Simulation summary

Crystal & Space group & System & Method & Remark & Result \\
\hline
orthorhombic Y$_{2}$RuPdZn & Imm2 & cell parameters taken from Y$_{2}$RuNiZn & GGA-PBEsol & without LO-TO splitting & ω$_{max}$(Γ) 262 cm^-1 \\
L10 FePt & P4/mmm & +2% uniaxial strain along [100] & r²SCAN & without LO-TO splitting & ω$_{max}$(Γ) 237 cm^-1 \\
monoclinic Cs$_{3}$RbAu$_{2}$P$_{2}$ & Pm & (001) plane strained biaxially by -3% & r²SCAN & - & maximum first-shell bond length around phosphorus 2.402 Å \\
trigonal Mg$_{2}$HgZnTe$_{4}$ & P3m1 & - & PBEsol+D3(BJ) & - & m$_{e}$* 0.09 m_0 \\